Task: estimate the DFT-HSE06 result for triclinic OsRu3GeSn3 (P1) (remark: doubtful: it includes the strain energy of another functional's geometry).
Answer: ΔE_mix vs. R3 Ru4GeSn3 and R3 Os4GeSn3 -4.253 meV per atom

Task: estimate the SCAN result for triclinic RuOs3GeSn3 (P1) (remark: doubtful: it includes the strain energy of another functional's geometry).
Answer: ΔE_mix vs. R3 Ru4GeSn3 and R3 Os4GeSn3 -8.672 meV per atom